According to PBE+D3(BJ), a neutral Ge-on-Si antisite in Ge3Si3N8 (space group P-6) (28-atom cell, from the pure elements) (remark: doubtful: it includes the strain energy of another functional's geometry) has an energy of formation of 2.7 eV.